Simulation summary

At the DFT-HSE06 level, Sr<sub>2</sub>Hg<sub>2</sub>PbBi (space group P3m1, no. 156) shows a volume of 31.6 Å³ per atom.
At the DFT-r2SCAN level, ScZr<sub>3</sub>S<sub>6</sub> (space group C2/m, no. 12) shows a volume of 20.7 Å³ per atom.
According to DFT-r2SCAN, NiRhBe<sub>2</sub> (space group Fm-3m, no. 225) (non-spin-polarized) has a volume of 9.6 Å³ per atom.
According to DFT-r2SCAN, HgSiF<sub>6</sub> (space group R-3, no. 148) has a volume of 12.5 Å³ per atom.